First-principles data

With rev-vdW-DF2, we obtain for SiH$_{2}$F$_{2}$ on the Si/Ti-terminated C54 TiSi$_{2}$(131) surface (a < b < c setting) (remark: some starts fell apart, so it may be short-lived) a shortest bond from adsorbate Si to surface Ti of 2.60 Å, a shortest bond from adsorbate Si to surface Si of 2.92 Å, a shortest bond from adsorbate H to surface Ti of 1.84 Å, a longest F-Si bond length within the adsorbate of 1.62 Å and a longest Si-H bond length within the adsorbate of 1.65 Å.
With rev-vdW-DF2, we obtain for atomic Si adsorbed on Si/Ti-terminated Ti5Si3(0001) (remark: the program warned about an electronic state) a shortest bond from adsorbate Si to surface Ti of 2.42 Å and a shortest bond from adsorbate Si to surface Si of 2.51 Å.
With rev-vdW-DF2, we obtain for SiH$_{4}$ adsorbate on the clean (0001) surface of titanium (coverage 0.84 per nm², reacted: split into SiH (on Ti) and 3 × H (on Ti), 3 Si-H bonds opened) (remark: the program warned about an electronic state) a shortest bond from adsorbate Si to surface Ti of 2.51 Å.